{"compound": "W3Pt", "space_group": "#11", "method": "LDA", "R(58.4 nm) from TDDFT [%]": 37.3, "R(30.4 nm) from TDDFT [%]": 1.25, "absorption length at 58.4 nm (TDDFT) [nm]": 4.9, "absorption length at 30.4 nm (TDDFT) [nm]": 10.8}
{"compound": "PbBrCl3", "space_group": "#14", "method": "r²SCAN+rVV10", "net magnetic moment μ [μB/atom]": 0.00}